orthorhombic KGeSb (Pnma) by AMSET without the carriers' screening of phonons (r2SCAN's bands fitted to HSE06's, with spin-orbit coupling) -> electron mobility at 300 K (AMSET) 55 cm²/Vs, AMSET power factor at 300 K and optimal electron doping 31.0 μW/(cm K²), S (AMSET, ne = 10¹⁹ cm⁻³, T = 300 K) -419 μV/K, maximum figure of merit zT under electron doping at 300 K using an assumed lattice thermal conductivity 0.65, μe (AMSET, 300 K, second-best axis) 1 cm²/Vs, polar optical phonon scattering rate of electrons in the pure crystal at 300 K 78.5 per ps